First-principles data

ωB97X-D3(BJ) run on gas-phase Hf(CH3)3Cl···Al(CH3)3 adduct formed prior to ligand exchange to Hf(CH3)4 and Al(CH3)2Cl, in the singlet electronic state finished: MBO(C–Al) for the additional bond between reactants 1 and 2 = 0.74, Hirshfeld partial charge summed over the first reactant's atoms = -0.08 e